Computed values

Compound	Space group	System	Method	Remark	Energy of formation [eV]
cubic SnTaK2O6	Fm-3m	neutral O interstitial (O(i)), 30-site supercell, all Δμ = 0 relative to the elemental phases	DFT-HSE06	doubtful: it includes the strain energy of another functional's geometry	1.8
monoclinic In2Tl3I5	C2/m	neutral In-on-Tl antisite (InTl) (site 2 of 2), 30-site supercell, all Δμ = 0 relative to the elemental phases	DFT-PBEsol	-	0.4
triclinic Al3GaN4	P-1	neutral vacant Al site (VAl) (site 2 of 3), 32-site supercell, all Δμ = 0 relative to the elemental phases	MS0	doubtful: it includes the strain energy of another functional's geometry	7.4
Sc2Te3	P-1	neutral Sc vacancy (site 1 of 2), 30-atom cell, Te-rich	r²SCAN+D3(BJ)	doubtful: it includes the strain energy of another functional's geometry	1.3
trigonal Al8CaSr3	P3m1	neutral vacant Sr site (VSr) (next to 12 Al and 4 Sr), 36-site supercell, all Δμ = 0 relative to the elemental phases	PET-OMAD-S (machine-learned potential)	-	1.8
cubic ZnMn4Ta	F-43m	neutral Mn-on-Zn antisite (MnZn), 24-site supercell, all Δμ = 0 relative to the elemental phases	DFT-r2SCAN	doubtful: the cells may be in different spin or electronic states, so their differences needn't come from the stated change	-2.2
cubic MgLi2Si	F-43m	neutral vacant Mg site (VMg), 64-site supercell, all Δμ = 0 relative to the elemental phases	LAK	doubtful: it includes the strain energy of another functional's geometry	-0.5
rhombohedral MoTi7C4	R3m	neutral vacant C site (VC) (next to 6 Ti), 24-site supercell, all Δμ = 0 relative to the elemental phases	DFT (LDA)	doubtful: it includes the strain energy of another functional's geometry	3.0
orthorhombic Ga7AsSb6	Imm2	neutral vacant Ga site (VGa) (site 1 of 4), 28-site supercell, all Δμ = 0 relative to the elemental phases	DFT-HSE06	doubtful: it includes the strain energy of another functional's geometry	3.0
rhombohedral VKS2O8	R-3	neutral vacant S site (Va(S)), 36-site supercell, all Δμ = 0 relative to the elemental phases	SOGGA	doubtful: it includes the strain energy of another functional's geometry	4.6
AgNbTaS4	-	neutral Ag-on-Nb antisite (AgNb) in a sheet, 28-site supercell, all Δμ = 0 relative to the elemental phases	PET-MAD-S 1.6 (machine-learned potential)	-	4.5
AsP	-	neutral vacant As site (VAs) in a sheet, 32-atom supercell, P-rich conditions	DFT-PBEsol	doubtful: a missing or small moment may come from starting with too little spin, or none	2.9
cubic NiRuY2	Fm-3m	neutral vacant Ru site (VRu), 32-site supercell, all Δμ = 0 relative to the elemental phases	DFT-HSE06	doubtful: it includes the strain energy of another functional's geometry	1.1
Sc2Zn3Si	Fmmm	neutral Si vacancy, 36-atom cell, from the pure elements	SG4	doubtful: it includes the strain energy of another functional's geometry	2.6
monoclinic Bi2Ba2O2Te3	C2/m	neutral vacant Ba site (VBa), 27-site supercell, all Δμ = 0 relative to the elemental phases	rMS-RPBEl	doubtful: it includes the strain energy of another functional's geometry	6.3
cubic GaRhLi2	F-43m	neutral vacant Li site (VLi) (next to 4 Ga and 4 Li), 32-site supercell, all Δμ = 0 relative to the elemental phases	SCAN+rVV10	doubtful: the cell isn't fully relaxed	1.3
orthorhombic Zn6CdO7	Imm2	neutral vacant O site (VO) (site 2 of 4), 28-site supercell, all Δμ = 0 relative to the elemental phases	r²SCAN+D3(BJ)	-	4.2
triclinic Al6GaP3As4	P-1	neutral Ga-on-Al antisite (GaAl) (next to 1 As and 5 P), 28-site supercell, all Δμ = 0 relative to the elemental phases	PET-MAD-S 1.6 (machine-learned potential)	-	0.6
hexagonal Zn2RhLa6	P-62m	neutral Rh interstitial (Rh(i)), 27-site supercell, all Δμ = 0 relative to the elemental phases	DFT-r2SCAN	-	-1.4
monoclinic Al2S3	C2/m	neutral vacant Al site (VAl) (6-fold site), 60-atom supercell, Al-rich conditions	MACE-MPA-0+D3(BJ) (machine-learned potential)	-	4.7
trigonal Al5InPAs5	P3m1	neutral vacant In site (VIn), 48-site supercell, all Δμ = 0 relative to the elemental phases	DFT-r2SCAN	doubtful	3.1
monoclinic TiHf3C2N2	C2/m	neutral vacant C site (VC) (next to 6 Hf), 48-site supercell, all Δμ = 0 relative to the elemental phases	DFT-r2SCAN	-	1.5
Mg3Y3Cu2Ga	P31m	neutral Ga-on-Mg antisite, 27-atom cell, from the pure elements	DFT-HSE06	doubtful: it includes the strain energy of another functional's geometry	-0.9
orthorhombic SnZnNbTi	Pmmm	neutral Sn-on-Ti antisite (SnTi), 32-site supercell, all Δμ = 0 relative to the elemental phases	DFT-r2SCAN	-	1.9
orthorhombic NbZrHf2N4	Pmm2	neutral vacant N site (VN) (site 4 of 4), 32-site supercell, all Δμ = 0 relative to the elemental phases	MS1	doubtful: it includes the strain energy of another functional's geometry	3.4
trigonal ZnCuIrY3Mg3	P3	neutral vacant Mg site (VMg), 27-site supercell, all Δμ = 0 relative to the elemental phases	vdW-DF-C09	doubtful: it includes the strain energy of another functional's geometry	1.9
tetragonal BiCa2As	P4/mmm	neutral Bi-on-As antisite (BiAs), 32-site supercell, all Δμ = 0 relative to the elemental phases	DFT-PBEsol	doubtful	0.7
cubic In2Y6CO	Fm-3m	neutral vacant In site (VIn), 30-site supercell, all Δμ = 0 relative to the elemental phases	DFT-HSE06	doubtful: it includes the strain energy of another functional's geometry	4.8
CuAlGe	F-43m	neutral Al interstitial, 24-atom cell, from the pure elements	rSCAN	doubtful: it includes the strain energy of another functional's geometry	2.2
tetragonal Cd2SSe	I41/amd	neutral Cd interstitial (Cd(i)), 32-site supercell, all Δμ = 0 relative to the elemental phases	DFT-HSE06	doubtful: it includes the strain energy of another functional's geometry	2.2
monoclinic Al5Mg7Ba	Cm	neutral vacant Al site (VAl) (next to 3 Al and 7 Mg), 26-site supercell, all Δμ = 0 relative to the elemental phases	DFT-PBEsol	-	0.8
Hf5Zr3C8	P3m1	neutral C vacancy (site 8 of 8), 48-atom cell, from the pure elements	DFT-HSE06	doubtful: it includes the strain energy of another functional's geometry	0.8